Calculated properties

- monoclinic ZrO₂ (space group P2₁/c, #14), niobium–nitrogen complex (Nb(Zr)–N(O)), C1-symmetric defect at the 4-fold O site, q = 0: r²SCAN nitrogen–niobium bond distance in the defect center 1.947 angstrom, net μ_spin 0 μB